Calculations on a rearranged configuration of a-InGaZnO4 with surface OH after HCl adsorption at 6.9 molecules/nm² (1.16 nm² cell) with r2SCAN+rVV10 (remark: a rebuilt layer, which a real surface needn't reach; one patch of a glass that a learned potential made) yield a change in the vacuum level from the unmodified surface, with potentials aligned deep in the slab of 1.71 eV.

Calculations on a La_Hf-Nb_Hf pair in monoclinic hafnia (space group P21/c) (charge +2, spin 1, about C1 symmetry, nucleus: Hf with 7 O at 2.00 to 2.42 Å, 7.44 Å from the atom with the most spin) with r2SCAN on HSE06 geometries (remark: the isotropic part lacks core polarization) yield an isotropic hyperfine coupling constant of ¹⁷⁷Hf of -10.7 MHz and a ¹⁷⁷Hf dipolar HFC A_dip (A∥ = A_iso + 2A_dip) of 0.53 MHz.

Calculations on the band of the antisymmetric C-H stretch of CH3 bonded to O (mixed with the symmetric C-H stretch of CH3 bonded to C; 2 modes per cell) at the reacting site after the step Si-H* + Hf(MeCp)2Me(OMe) → Si-Hf(MeCp)2(OMe)* + CH4 on hydrogen-terminated silicon (100)-(2×1) with one hydrogen atom at each end of every dimer (1.2 nm² cell) with PBEsol (remark: the product may have lower forms) yield a bond length averaged over the stretching bonds of 1.109 Å.

Calculations on the point defect Al_Ge in α-quartz germania (space group P3121) (net spin 2 μB at charge +1 and 1 μB at charge 0, in a metastable form at charge +1) with HISS yield a mass-weighted displacement ΔQ between charge states +1 and 0 of 4.23 amu^½ Å and a maximum atomic displacement between charge states +1 and 0 of 0.34 Å.

With HSE06 ΔSCF on r2SCAN+rVV10 geometries, we obtain for a C atom (bonded to 3 H and C; one of 10 alike) of intact adsorbed bis(N,N'-diisopropylacetamidinato)magnesium on (101) surface of α-cristobalite SiO2 with a single-silanol density of 4.9 nm⁻² (coverage 0.61 per nm²) (remark: its lab check passed, but had no case like this; at best metastable, as a reacted form is lower) a BE(C 1s) relative to E_vac of the surface prior to adsorption (single-line experimental calibration) of 290.07 eV.

With r2SCAN, we obtain for an extra S atom in amorphous MoN (mean over cells) (remark: not checked against measurements; an unconverged hop may be higher; leaves out a cell with no converged saddle; a learned potential made the glass) a zero-point correction to the activation energy of permeation (from triplet S2 gas) of 0.03 eV.

With r2SCAN on HSE06 geometries, we obtain for a Mg_Si-C_i pair in 4H-silicon carbide (4H polytype, charge -1, spin 1/2, on the quasi-cubic site of Si, about Cs symmetry, nucleus: Si with 4 C at 1.78 to 1.87 Å, 1.78 Å from the atom with the most spin, mean of 2 alike) a site spin magnetisation (Voronoi-cell integration) of 0.053 electrons.

Calculations on outward diffusion of N at the Mo/Si-terminated tetragonal MoSi2(110) surface (the most weakly bound atom of an adsorbed layer of 5.6 N atoms/nm² (3 per cell), with the others left on the surface, from its most stable site 2.15 to 4.3 Å deep to that up to 2.15 Å deep) with BEEF-vdW + harmonic transition-state theory on rescaled rev-vdW-DF2 geometries and vibrations (remark: not checked against measurements) yield a log₁₀ rate constant (s⁻¹) at 200 °C of 7.6, a log₁₀ rate constant (s⁻¹) at 300 °C of 8.6 and a log₁₀ rate constant (s⁻¹) at 400 °C of 9.3.

With r2SCAN, we obtain for a Zn atom (bonded to 4 O at 1.97 to 2.02 Å) in amorphous In-Zn-O with In:Zn = 1:3 (defect-free, quenched sample 7) (remark: such values missed their lab check; a learned potential made the glass; the sign means little, as η is near 1) a C_Q(⁶⁷Zn) of 11.8 MHz and a quadrupolar asymmetry parameter ηQ of 0.99.

With HSE06 ΔSCF on r2SCAN+rVV10 geometries, we obtain for a surface Al atom (bonded to 4 O and F, and to O of the adsorbate; 1.9 Å below the adsorbate-free surface's top heavy atom) beside intact adsorbed CO2 on amorphous Al2O3 with 7.2 F per nm² (coverage 0.90 per nm²) (remark: its lab check passed, but had no case like this; one small patch, and a learned potential made the glass; the surface is metastable, as it has a lower form; its calibration, in a metal, may not carry over) a BE(Al 2p3/2) relative to E_vac of the surface prior to adsorption (single-line experimental calibration) of 82.14 eV.

Calculations on the reaction Al(CH3CH(CH2)CH3)3* → Al(CH3CH(CH2)CH3)2* + CH3CH(CH2)CH3* on Al/Ni-terminated NiAl(110) precovered with 1.2 iPr-dad per nm² (1.64 nm² cell, iPr-dad: 1,4-diisopropyl-1,4-diazabutadiene) with harmonic transition-state theory on r2SCAN+rVV10//rev-vdW-DF2 (remark: the same calculation in rev-vdW-DF2 missed its lab check on clean surfaces' barriers; any barrier to entering the layer is left out; may be too fast, as any rise to the separated fragments isn't counted) yield a log10 of the unblocked reaction probability per gas-surface encounter at 300 °C (no blocking by the layer) of -1.0.

Calculations on a suspended 0.81 nm diameter [100]-oriented nanowire of zirconium trialuminide (Al3Zr) (space group I4/mmm) (D023 structure, 12 atoms per repeat, as Al9Zr3, 300 K, current along the wire) with PBEsol + non-self-consistent spin-orbit coupling on rescaled r2SCAN geometries (remark: not checked against measurements; functionals differ widely on its moments; its moments gain little, and may vanish with more k-points) yield a ballistic-limit conductance (chemical potential shift Δμ = -0.2 eV) of 5.78 G₀, a ballistic-limit conductance (chemical potential shift Δμ = -0.1 eV) of 5.19 G₀, a ballistic-limit conductance (chemical potential shift Δμ = +0.1 eV) of 3.69 G₀ and a ballistic-limit conductance (chemical potential shift Δμ = +0.2 eV) of 1.78 G₀.

Calculations on the point defect Mo_Ti in rutile titanium dioxide (space group P42/mnm) (charge +2, atom: O with 1 Mo at 1.84 Å and 2 Ti at 2.10 to 2.12 Å, 1.8 Å from the defect) with HSE06 ΔSCF on r2SCAN geometries (remark: such values missed their lab check) yield an O 1s core-level binding energy shift from the defect-free crystal of 0.66 eV.

With r2SCAN+rVV10, we obtain for perovskite-phase BaTiO3 with Bi occupying 1 of the Ba sites and Sc occupying 1 of the Ti sites in 8 formula units (one quasi-random cell, stress-free, space group R3m) (remark: not checked against measurements) an avg. bond distance for Ba of 2.841 Å, a d_min of Ba bonds of 2.729 Å, an effective CN of Ba atoms of 11.7, a maximum Ba displacement from the ideal position of 0.17 Å, an avg. bond distance for Bi of 2.324 Å and a d_min of Bi bonds of 2.248 Å.

Calculations on a V_N-H_i pair in β-silicon nitride (on the N site with 3 Si neighbours at a mean 1.74 Å, net spin 0 μB at charge 0 and 1 μB at charge -1, in a metastable form at charge 0) with r2SCAN (remark: one charge is never the lowest (negative U); such values missed their lab check) yield an emission FWHM at 0 K for hole capture in charge state -1 of 0.53 eV.

With HSE06, we obtain for the point defect Mg_Ge in germanium (Ge) (at the measured lattice, charge -1, spin 1/2, about Cs symmetry, nucleus: Ge with 3 Ge at 2.42 to 2.44 Å and 1 Mg at 2.51 Å, 4.17 Å from the atom with the most spin, mean of 2 alike) (remark: not fully relaxed; probably depends on the cell's size; sensitive to the k-mesh) a site spin magnetisation (Voronoi-cell integration) of 0.034 electrons, a l = 0 projected spin population in the atom's PAW sphere of 0.002 electrons, a l = 1 component of the spin population in the atom's PAW sphere of 0.020 electrons and a Nd↑ − Nd↓ in the atom's PAW sphere of 0.001 electrons.